When Cs2NiBrCl5 (I4mm) is calculated with GGA-PBEsol, the mean atomic volume is 28.9 Å³ per atom.

When ReNb2S3Se3 (P3m1) is calculated with rev-vdW-DF2, the heat of formation is -0.72 eV per atom.

We ran HSE on Ba2NbIrO6 (Fm-3m) and found that its calculated E_g^dir is 2.995 eV.

When Mg5ZrTa3 (C2/m) (C2/m order with 43% unlike pairs) is calculated with GGA-PBEsol, the electronic DOS in a window of about ±0.4 eV centered on the Fermi energy is 0.593 states/eV per atom and the energy relative to the Imm2 ordering is -3.519 meV per atom.

When BeCd3Te3S (R3m) is calculated with HISS+SOC, the calculated E_g^dir is 1.897 eV and the hole effective mass (harmonic mean over directions) is 0.371 m₀.

We ran r²SCAN on GeC (P3m1) and found that its calculated E_g^dir is 3.596 eV.

We ran r²SCAN on MgNi8 (I4/mmm) and found that its magnetization M is 0.52 μB per atom.

When ordered Cd0.25Hg0.75S (R3m) (-2.4% uniaxial strain along [11-20]) is calculated with GGA-PBEsol, the strain energy E_s is 2.164 meV per atom and the uniaxial normal stress (compression negative) is -1.097 GPa.

When wurtzite ZnTe (-1.5% biaxial strain in the (11-20) plane) is calculated with GGA-PBEsol, the hole effective mass (harmonic mean over directions) is 0.247 m₀, the strain energy E_s is 4.174 meV per atom and the average in-plane stress (σ_xx + σ_yy)/2 (tensile > 0) is -1.440 GPa. As measured, unstrained ZnTe (F-43m) has a hole mass of 0.6 m_e (300 K).

When LaFeSi (P4/nmm) (+3% biaxial strain in the (100) plane) is calculated with MN15-L, the electronic DOS in a window of about ±0.2 eV centered on the Fermi energy is 0.931 states/eV per atom.

When Sc2PbSb (Cmcm) is calculated with HSE, the electronic DOS in a window of about ±0.2 eV centered on the Fermi energy is 0.293 states/eV per atom, the G_Hill is 33.15 GPa, the aggregate Young's modulus Y (VRH) is 85.77 GPa, the ν_VRH is 0.293, the longitudinal wave velocity of the polycrystalline aggregate is 4.054 km/s and the v_t (polycrystal) is 2.192 km/s.

We ran r2SCAN+rVV10 on Ge2MnTe4 (R-3m) and found that its unit cell dimension a is 3.997 angstrom, its cell parameter along the c axis is 41.35 angstrom, its theoretical density is 6.189 g/cc, its average nearest-neighbor distance is 2.761 angstrom, its min. Mn–1NN distance is 2.769 angstrom and its maximum first-shell Mn–neighbour separation r_max is 2.769 angstrom.

We ran mBEEF on In3P2As (Immm) and found that its heat of formation is 0.02 eV per atom.

When LiMgSc8Cd2Zn4 (P2/m) is calculated with PET-OMat-S (machine-learned potential), the incompressibility is 61 GPa.

When BaBiCuTe3 (Cmcm) is calculated with vdW-DF3-opt1, the mean atomic volume is 31.0 Å³ per atom.

We ran r²SCAN on MnCrB8 (P2/m) and found that its average nearest-neighbor distance at the 12-coordinate Cr site is 2.162 angstrom.